First-principles data

NH2_ad on the rhodium (111) facet already bearing Cp ligands at a surface density of 1.9 nm⁻², in-plane cell area 1.57 nm² by rev-vdW-DF2 => net Bader charge on the adsorbate -0.27 e, work function change on adsorption -0.19 eV, highest harmonic wavenumber of the adsorbate 3414 cm-1
O(ads) on amorphous SiO2, OH coverage 4.1 groups/nm², 0.69/nm² coverage by r²SCAN+rVV10 (remark: distant slab atoms move, so it may depend on the cell's size; one small patch, and a learned potential made the glass; the surface is metastable, as it has a lower form; a bond of the surface opens) => net Bader charge on the adsorbate -0.84 e, vacuum level shift on adsorption -0.06 eV, magnitude of the adsorbate's Hirshfeld spin moment 0.00 μB
GeH4 adsorption complex on an isolated two-dimensional WSe2 single layer, intact molecule, surface coverage 0.66 nm^-2 by r²SCAN+rVV10 => net Bader charge on the adsorbate 0.00 e, vacuum level shift on adsorption -0.02 eV
SiHF2* on Co/Si-terminated CoSi(100) by rev-vdW-DF2 => net Bader charge on the adsorbate -0.05 e, work function change on adsorption (one adsorbate per 1.17 nm²) 0.35 eV, highest harmonic wavenumber of the adsorbate 1699 cm-1
O3 on the monoclinic HfO2(-111) facet, hydroxylated with 2.3 terminal and 2.3 bridging OH per nm² and carrying 2.3 H2O per nm², intact molecule, surface coverage 0.76 nm^-2 by r²SCAN+rVV10 => net Bader charge on the adsorbate -0.26 e, vacuum level shift on adsorption -0.09 eV
adsorbed Mo(CO)4 on Mo(111) by rev-vdW-DF2 => net Bader charge on the adsorbate -2.45 e, work function change on adsorption (one adsorbate per 1.2 nm²) 0.71 eV, highest harmonic wavenumber of the adsorbate 1798 cm-1
cyclo[CH2CH2CH2CH2CH2CH2CH2CH] adsorbed on Si-terminated IrSi(011) (axes b < a < c) by rev-vdW-DF2 => net Bader charge on the adsorbate -0.58 e, work function change on adsorption (one adsorbate per 1.57 nm²) -0.33 eV, highest harmonic wavenumber of the adsorbate 2965 cm-1
atomic F adsorbed on amorphous Si2N2O with 1.7 NH2, 3.4 OH and 3.4 NH per nm², coverage 0.85 per nm² by r²SCAN+rVV10 (remark: one small patch, and a learned potential made the glass; the surface is metastable, as it has a lower form; a bond of the surface opens) => net Bader charge on the adsorbate -0.88 e, vacuum level shift on adsorption 0.18 eV, magnitude of the adsorbate's Hirshfeld spin moment 0.00 μB
MeOH adsorbate on a clean RuO2(110) surface, intact molecule, surface coverage 0.85 nm^-2 by r²SCAN+rVV10 (remark: the slab's magnetism is unchecked; the slab's magnetism is probably much exaggerated) => net Bader charge on the adsorbate 0.12 e, work function change on adsorption -0.50 eV, magnitude of the adsorbate's Hirshfeld spin moment 0.01 μB
AlClF adsorbed on Al-terminated γ-TiAl(110) by rev-vdW-DF2 => net Bader charge on the adsorbate -0.75 e, work function change on adsorption (one adsorbate per 1.37 nm²) 0.43 eV, highest harmonic wavenumber of the adsorbate 502 cm-1
SiH4 adsorbed on hydroxylated wurtzite ZnO(0001) with 5.6 bridging OH per nm², intact molecule, surface coverage 0.92 nm^-2 by r²SCAN+rVV10 (remark: the slab has an unscreened polarization field; at best metastable, as a reacted form is lower in r2SCAN+rVV10; a bond of the surface opens) => net Bader charge on the adsorbate 0.22 e, vacuum level shift on adsorption 0.97 eV
Br-precovered (8.8 atoms/nm²), Si-terminated C54-TiSi2(111) with adsorbed TiBr4, in-plane cell area 1.36 nm² by rev-vdW-DF2 (remark: the surface itself rearranges; it may split as it lands; the layer has a lower arrangement that the search missed; the search may have missed a lower arrangement of the layer; may include a further rebuilding of the surface; the layer is metastable) => net Bader charge on the adsorbate -0.01 e, work function change on adsorption -0.02 eV, highest harmonic wavenumber of the adsorbate 386 cm-1
Ir(cyclo-CCHCHCHCH)(C2H4)2 adsorbed on the Ir(111) surface by rev-vdW-DF2 => net Bader charge on the adsorbate 0.10 e, work function change on adsorption (one adsorbate per 1.61 nm²) -1.07 eV, highest harmonic wavenumber of the adsorbate 3121 cm-1
adsorbed SiCl(CH3)3 on the bare (10-10) facet of GaN, intact molecule, surface coverage 1.01 nm^-2 by r²SCAN+rVV10 (remark: at best metastable, as a reacted form is lower in r2SCAN+rVV10) => net Bader charge on the adsorbate 0.05 e, vacuum level shift on adsorption -1.11 eV
H2 on Ru(10-15) in the presence of preadsorbed EtCp (2.4 ligands/nm²), in-plane cell area 1.69 nm² by rev-vdW-DF2 (remark: it may split as it lands) => net Bader charge on the adsorbate -0.08 e, work function change on adsorption -0.03 eV, highest harmonic wavenumber of the adsorbate 2241 cm-1
CH2C on Si-terminated HfSi(210) (b < c < a setting) by rev-vdW-DF2 => net Bader charge on the adsorbate -1.42 e, work function change on adsorption (one adsorbate per 1.07 nm²) -0.03 eV, highest harmonic wavenumber of the adsorbate 3046 cm-1
cyclo[C(CH2CH3)(Si)CHCHCHCH] adsorbate on the Ni-terminated δ-Ni2Si(100) facet (axes b < a < c) by rev-vdW-DF2 => net Bader charge on the adsorbate 0.07 e, work function change on adsorption (one adsorbate per 1.05 nm²) -0.82 eV, highest harmonic wavenumber of the adsorbate 3094 cm-1
ring-C6 adsorbed on Si-terminated TaSi2(10-12), ring-C6: a ring of bare carbon atoms by rev-vdW-DF2 (remark: the surface itself rearranges) => net Bader charge on the adsorbate -3.93 e, work function change on adsorption (one adsorbate per 1.53 nm²) -0.12 eV, highest harmonic wavenumber of the adsorbate 1250 cm-1
Ru(acac)2(CO)2 adsorbed on Al-terminated RuAl(100) precovered with 1.9 acac per nm², 1.61 nm² cell, acac: acetylacetonate by rev-vdW-DF2 => net Bader charge on the adsorbate -3.36 e, work function change on adsorption 0.45 eV, highest harmonic wavenumber of the adsorbate 3094 cm-1
CF3COOH adsorbed at the bare (100) facet of TiN, intact molecule, surface coverage 0.86 nm^-2 by r²SCAN+rVV10 (remark: at best metastable, as a reacted form is lower in r2SCAN+rVV10) => net Bader charge on the adsorbate -0.53 e, work function change on adsorption 0.38 eV
SiMe3(OMe) adsorbed on W(110), with half a layer of O in threefold hollows (2×1), intact molecule, surface coverage 0.88 nm^-2 by r²SCAN+rVV10 (remark: at best metastable, as a reacted form is lower in r2SCAN+rVV10) => net Bader charge on the adsorbate 0.03 e, work function change on adsorption -1.13 eV
SiH2Cl2 adsorbate on a bare m-ZrO2(-111) slab, intact molecule, surface coverage 0.75 nm^-2 by r²SCAN+rVV10 (remark: at best metastable, as a reacted form is lower in r2SCAN+rVV10) => net Bader charge on the adsorbate 0.11 e, vacuum level shift on adsorption 0.55 eV
CH3F/NiSi(010) adsorption system, bare substrate, Pnma axes with b < a and b < c, intact molecule, surface coverage 0.89 nm^-2 by r²SCAN+rVV10 (remark: the thin slab distorts; the surface is metastable, as it has a lower form) => net Bader charge on the adsorbate -0.03 e, work function change on adsorption -0.62 eV
adsorbed CHCHCC on the Si-terminated (011) facet of PtSi (axes chosen so that b < a < c) by rev-vdW-DF2 => net Bader charge on the adsorbate -1.47 e, work function change on adsorption (one adsorbate per 1.58 nm²) -0.20 eV, highest harmonic wavenumber of the adsorbate 3058 cm-1
Ti(OMe)4 adsorbed on hydroxylated anatase TiO2(001), with 4.7 terminal OH per nm², intact molecule, surface coverage 0.78 nm^-2 by r²SCAN+rVV10 (remark: the real surface's reconstruction is left out) => net Bader charge on the adsorbate 0.11 e, vacuum level shift on adsorption -0.86 eV
adsorbed CH2CHCH on Si-terminated Mo5Si3(110) by rev-vdW-DF2 => net Bader charge on the adsorbate -1.41 e, work function change on adsorption (one adsorbate per 1.01 nm²) -0.53 eV, highest harmonic wavenumber of the adsorbate 3040 cm-1
Ta(NMe2)5 adsorbed on Si(100)-(2×1), with one F on each dimer atom, intact molecule, surface coverage 0.85 nm^-2 by r²SCAN+rVV10 (remark: at best metastable, as a reacted form is lower in r2SCAN+rVV10) => net Bader charge on the adsorbate 0.13 e, vacuum level shift on adsorption -1.84 eV
Si(OEt)4 adsorbed on 4H-SiC(0001), with one H on each top Si atom, intact molecule, surface coverage 0.64 nm^-2 by r²SCAN+rVV10 => net Bader charge on the adsorbate -0.03 e, vacuum level shift on adsorption -0.17 eV
SiHOC(CH3)(CHC(CH3)(O)) adsorbate on the Si-terminated (111) surface of NiSi2 by rev-vdW-DF2 => net Bader charge on the adsorbate -1.06 e, work function change on adsorption (one adsorbate per 1.15 nm²) -0.26 eV, highest harmonic wavenumber of the adsorbate 3062 cm-1
SiH3SiHSiH3 on Si-terminated tetragonal MoSi2(112) with 16.9 preadsorbed Si atoms/nm², in-plane cell area 1.24 nm² by rev-vdW-DF2 (remark: the surface itself rearranges; the layer rearranges into a lower form than its reference; the layer has a lower arrangement that the search missed) => net Bader charge on the adsorbate -0.01 e, work function change on adsorption -0.17 eV, highest harmonic wavenumber of the adsorbate 2151 cm-1
ScI2 adsorbed on Sc/Si-terminated ScSi(010) (axes c < a < b) by rev-vdW-DF2 => net Bader charge on the adsorbate -0.37 e, work function change on adsorption (one adsorbate per 1.16 nm²) 0.72 eV, highest harmonic wavenumber of the adsorbate 244 cm-1
NH3 adsorbed on bare InP(110), coverage 0.68 per nm², intact by r²SCAN+rVV10 => net Bader charge on the adsorbate 0.08 e, vacuum level shift on adsorption -0.46 eV